formula, case, functional, remark, "q_Zr (IAO, ground state) [e]"
o-Hf0.5Zr0.5O2(100)/a-SiO2 heterostructure, Zr atom (bonded to 6 O at 2.02 to 2.32 Å; 2.2 Å from the defect's centre; 6.3 Å into the orthorhombic Hf0.5Zr0.5O2 from the interface) at an O vacancy (charge 0; 4.5 Å into the orthorhombic Hf0.5Zr0.5O2 from the interface) in a stack, HSE, one small model of the interface; the alloy is an ordered stand-in, 1.38
bilayer of a-ZrO2 on top of a-Al2O3, Zr atom (bonded to 6 O at 2.04 to 2.35 Å; 2.3 Å from the defect's centre; 4.2 Å into the amorphous ZrO2 from the interface) at an O vacancy (charge 0; 5.6 Å into the amorphous ZrO2 from the interface) in a stack, HSE, one small model of the interface, 1.28